Q: What does r2SCAN give for Co3Pd3Pt2 [Cmmm]?
A: The electronic density of states N(EF) with SO coupling is 0.63 per eV per atom.

Q: What does r2SCAN give for TiW2Ir9 [P4/mmm]?
A: The electronic density of states N(EF) with SO coupling is 0.38 per eV per atom and the cohesive energy including spin-orbit coupling is 6.94 eV atom⁻¹.

Q: What does r2SCAN give for Au2ZnSb [C2/m]?
A: The electronic density of states N(EF) with SO coupling is 0.35 per eV per atom.

Task: estimate the r2SCAN result for Hf3C2Sb [P63/mmc].
Answer: electronic density of states N(EF) with SO coupling 0.34 per eV per atom

Task: estimate the r2SCAN result for NiPd2Pt [C2/m].
Answer: electronic density of states N(EF) with SO coupling 0.95 per eV per atom

Q: What does r2SCAN give for LaAu2Sn3 [C2/m]?
A: The electronic density of states N(EF) with SO coupling is 0.31 per eV per atom.

Q: What does r2SCAN give for CaPt2Ge [Cmcm]?
A: The electronic density of states N(EF) with SO coupling is 0.40 per eV per atom.

Q: What does r²SCAN+rVV10 give for Cs2PdAuBr6 [I4/mmm]?
A: The electronic density of states N(EF) with SO coupling is 0.17 per eV per atom.

Q: What does r2SCAN give for Hf4FeBi2 [I4/mcm]?
A: The electronic density of states N(EF) with SO coupling is 0.56 per eV per atom.

Task: estimate the r²SCAN+rVV10 result for Cs3Hg2CdBr9 [P-3m1].
Answer: electronic density of states N(EF) with SO coupling 0.04 per eV per atom

Q: What does r2SCAN give for LaAu2Zn [Cmcm]?
A: The electronic density of states N(EF) with SO coupling is 0.66 per eV per atom.

Task: estimate the r2SCAN result for CaNpRh5P2 [P4/mmm].
Answer: electronic density of states N(EF) with SO coupling 0.43 per eV per atom

Task: estimate the r2SCAN result for Au3Sb2 [R-3m].
Answer: electronic density of states N(EF) with SO coupling 0.43 per eV per atom

Q: What does r2SCAN give for PdCu2Sn4 [R-3m]?
A: The electronic density of states N(EF) with SO coupling is 0.35 per eV per atom.

Q: What does r2SCAN give for LaMg2AuIn [I4mm]?
A: The electronic density of states N(EF) with SO coupling is 0.77 per eV per atom.

Task: estimate the r2SCAN result for NbGaSb [P4/nmm].
Answer: electronic density of states N(EF) with SO coupling 0.44 per eV per atom

Q: What does r²SCAN+U give for BiMnO3 [Cc]?
A: The electronic density of states N(EF) with SO coupling is 0.07 per eV per atom.

Q: What does r2SCAN give for InSn3 [P-6m2]?
A: The electronic density of states N(EF) with SO coupling is 0.54 per eV per atom.

Q: What does r2SCAN give for La5PtZn2 [Pbam]?
A: The electronic density of states N(EF) with SO coupling is 0.90 per eV per atom and the cohesive energy including spin-orbit coupling is 3.88 eV atom⁻¹.

Q: What does r2SCAN give for Sc2AgSn3 [C2/c]?
A: The electronic density of states N(EF) with SO coupling is 0.53 per eV per atom.

Q: What does r2SCAN give for CoIr2Ga3 [P4/mmm]?
A: The electronic density of states N(EF) with SO coupling is 0.25 per eV per atom.

Task: estimate the r2SCAN result for filled skutterudite BaRu4Sb12.
Answer: electronic density of states N(EF) with SO coupling 0.43 per eV per atom

Q: What does r2SCAN give for IrIn8Bi2 [P-1]?
A: The electronic density of states N(EF) with SO coupling is 0.37 per eV per atom.

Task: estimate the r2SCAN result for TaNi2Zn [Fm-3m].
Answer: electronic density of states N(EF) with SO coupling 0.77 per eV per atom and cohesive energy including spin-orbit coupling 4.79 eV atom⁻¹

Task: estimate the r2SCAN result for HfCoP [P21/m].
Answer: electronic density of states N(EF) with SO coupling 0.31 per eV per atom and cohesive energy including spin-orbit coupling 5.74 eV atom⁻¹

Q: What does r2SCAN give for Sc4Ir3Pt [P4/mmm]?
A: The electronic density of states N(EF) with SO coupling is 0.33 per eV per atom and the cohesive energy including spin-orbit coupling is 6.18 eV atom⁻¹.

Q: What does r2SCAN give for La5Pt3Cu2Al15 [I4mm]?
A: The electronic density of states N(EF) with SO coupling is 0.42 per eV per atom and the cohesive energy including spin-orbit coupling is 4.61 eV atom⁻¹.

Q: What does r2SCAN give for HfIrAu [I4mm]?
A: The electronic density of states N(EF) with SO coupling is 0.44 per eV per atom.

Task: estimate the r2SCAN result for WRhB [Cmcm].
Answer: electronic density of states N(EF) with SO coupling 0.59 per eV per atom and cohesive energy including spin-orbit coupling 6.60 eV atom⁻¹

Q: What does r2SCAN give for Ti2MoSn [P4/mmm]?
A: The electronic density of states N(EF) with SO coupling is 0.48 per eV per atom.

Q: What does r2SCAN give for MgMo4Ir5 [P4/mmm]?
A: The electronic density of states N(EF) with SO coupling is 0.50 per eV per atom.

Q: What does r2SCAN give for Ru2GeSb [Pmc21]?
A: The electronic density of states N(EF) with SO coupling is 0.29 per eV per atom.